First-principles data

## Mn1 O6 Ti3 (I41/amd, #141), neutral O monovacancy, oxygen-rich environment
DFT (r2SCAN) results
ΔEf: 5.60 eV

## As2 Ba2 Cd1 (Pmmn, #59), neutral Cd monovacancy, cadmium-rich environment
DFT (r2SCAN) results
ΔEf: 1.60 eV